Computed values

CuAsO₃ in C2/m by DFT (r2SCAN) → V/N 10.7 Å³ per atom